First-principles data

[r²SCAN] TiTe₄ (P4/mcc): electrical resistivity at 300 K = 96 micro-ohm cm
[r²SCAN] Nb₂AuSn (I4/mmm): electrical resistivity at 300 K = 13 micro-ohm cm